DFT results

[PBE] Cs2Sn2O3 in R-3m: magnetic moment = 0.00 μB/atom
[r2SCAN] Ba3CaTa2O9 in P-3m1: magnetic moment = 0.00 μB/atom
[r2SCAN+U fit to orders, Monte Carlo] LiFeO2 in Pna21, transition: Néel: T_N (fit to magnetic configurations) = 643 K; vs experiment: LiFeO2 (γ (Q_I), tetragonal, ordered, I41/amd): Néel temperature 315 K
[r2SCAN+U] Ca2FeSbO6 in P21/m: highest magnetic moment on any atom = 3.96 μ_B, magnetisation μ_0M = 0.00 T, min(E_non-FM) − E_FM = -100 meV per magnetic atom
[PBE] Hf7O8N4 in P1, compare: mixture: DFT-PBE atomic volume = 12.18 A^3/atom, PBE formation energy = -2.744 eV per atom
[r2SCAN+rVV10] Rb2Pb2O5 in C2/m: volumetric mass density = 7.14 g/cm^3, decomposition energy ΔE_d (compound minus competing phases) = 30 meV/atom, E_coh per atom = 3.75 eV per atom
[r2SCAN] LaFe2Si2 in I4/mmm: shear modulus μ = 63 GPa
[r2SCAN] NaNiFeO3 in P21/m: magnetic moment = 0.00 μB/atom